First-principles data

aqueous hydrolysis of the Si–O bond in the Sn silicate model cluster Si(OH)<sub>3</sub>-OSn(OH)<sub>3</sub> with the assistance of H<sub>3</sub>PO<sub>4</sub>, extra explicit waters: 3, etchant: 1 M, mechanism: associative; r2SCAN-D4/SMD//B3LYP-D4 (remark: this method missed its lab check; includes the metal's uptake of water; the metal may hold too few waters; forms with a further bridge, which can be much lower, were left out); fourth transition-state free energy with respect to infinitely separated reactants (silicon–oxygen bond cleavage, 25 °C): -1.7 kJ/mol; Gibbs free energy change from the separated reactants to the product complex at 25 °C: -66.6 kJ/mol
attack of H<sub>3</sub>PO<sub>4</sub>(aq) that breaks the Si–N bond of Si(NH<sub>2</sub>)<sub>2</sub>F-NHSiH<sub>3</sub> (a cluster representing silicon nitride), extra explicit waters: 2, etchant: 1 M, mechanism: associative; LC-ωPBE-D3(BJ)/SMD//B3LYP-D4 (remark: this method missed its lab check; in ωB97M-V/SMD it lies below a neighboring minimum, so is no barrier from that side); Gibbs free energy of the fourth transition state (H transfer) relative to the separated reactants at 25 °C: -75.7 kJ/mol; G<sub>rel</sub> (TS5, H transfer, 25 °C, zero at separated reactants): -76.9 kJ/mol
reaction of the F⁻ anion with GeHF<sub>2</sub>–SiH<sub>3</sub> (model compound for SiGe) that cleaves the Ge–Si linkage in water, extra explicit waters: 3, etchant: 1 M, mechanism: associative; ωB97M-V/C-PCM//B3LYP-D4 (remark: this method missed its lab check); ΔG‡ of TS4 measured from the separated reactants at 25 °C (step with 2 H transfers): 120.3 kJ/mol; Gibbs free energy change from the separated reactants to the product complex at 25 °C: -39.5 kJ/mol
the aqueous cleavage of the Si-H bond of Si(GeH3)F2-H (a cluster model of SiGe) by F⁻, 3 further explicit waters, etchant at 1 mol/L, associative path; DLPNO-CCSD(T)/CBS//B3LYP-D4 plus ωB97M-V/SMD solvation (remark: this method missed its lab check); Gibbs energy of the fourth transition state relative to the separated reactants (Si-H breaks and 3 H transfers, 25 °C): 83.7 kJ/mol; Gibbs free energy change from the separated reactants to the product complex at 25 °C: -102.7 kJ/mol
Mo–O bond cleavage in MoO<sub>2</sub>(OH)-OMoO<sub>2</sub>OH (MoO<sub>3</sub> cluster model) by two HF molecules in aqueous solution, microsolvated by 3 additional H2O, c(preassociated etchant) = 1 mol/L, entering ligand first adds to the metal center; LC-ωPBE-D3(BJ)/SMD//B3LYP-D4 (remark: this method missed its lab check; in ωB97M-V/SMD it lies below a neighboring minimum, so is no barrier from that side; includes the metal's uptake of water; the metal may hold too few waters; forms with a further bridge, which can be much lower, were left out); fourth transition-state free energy with respect to infinitely separated reactants (molybdenum–oxygen bond cleavage, 25 °C): 2.4 kJ/mol
the aqueous cleavage of the Si-N bond of Si(NH2)2(OH)-NHSiH3 (a cluster model of silicon nitride) by water (helped by acetic acid), 3 further explicit waters, etchant at 1 mol/L, associative path; PBE0-D3(BJ)/SMD//B3LYP-D4 (remark: this method missed its lab check); Gibbs energy change from the isolated reactants to the fourth transition state (silicon–oxygen bond formation) at 25 °C: -5.1 kJ/mol; free energy ΔG of the fourth reaction intermediate referenced to infinitely separated reactants (adduct, 25 °C): -10.8 kJ/mol; G(fifth intermediate, adduct) − G(separated reactants) at 25 °C: -13.1 kJ/mol; Gibbs energy of the sixth transition state relative to the separated reactants (2 H transfers, 25 °C): -1.8 kJ/mol; Gibbs free energy of intermediate 6 (adduct) relative to the separated reactants at 25 °C: -42.2 kJ/mol; Gibbs energy of the seventh transition state relative to the separated reactants (Si-N breaks, 25 °C): -23.1 kJ/mol
hydrolysis of the Ge–O bond of GeF<sub>3</sub>-OSiH<sub>3</sub> (a cluster model of SiGe oxide) in aqueous solution, associative reaction in pure water with 3 more waters included explicitly; PBE0-D3(BJ)/SMD//B3LYP-D4 (remark: this method missed its lab check); fourth transition-state free energy with respect to infinitely separated reactants (germanium–oxygen bond cleavage, 25 °C): 3.5 kJ/mol; Gibbs free energy change from the separated reactants to the product complex at 25 °C: -25.0 kJ/mol
the aqueous cleavage of the Si-O bond of Si(NH2)2(OH)-OSiH3 (a cluster model of silicon oxynitride) by water (helped by H3PO4), 3 further explicit waters, etchant at 1 mol/L, associative path; ωB97M-V/C-PCM//B3LYP-D4 (remark: this method missed its lab check; in ωB97M-V/SMD it lies below a neighboring minimum, so is no barrier from that side); Gibbs free energy of the fourth transition state (H transfer) relative to the separated reactants at 25 °C: -42.5 kJ/mol; Gibbs energy of the seventh transition state relative to the separated reactants (H transfer, 25 °C): -23.7 kJ/mol; Gibbs energy of the eighth transition state relative to the separated reactants (H transfer, 25 °C): -18.0 kJ/mol